Pd2Si [No. 189], Fe2P-type, (01-10)[0001] shear, other stress components relaxed by DFT-r2SCAN => true stress in shear at 1.4% strain 1.45 GPa, true stress in shear at 3.5% strain 3.58 GPa, true stress in shear at 7% strain 6.95 GPa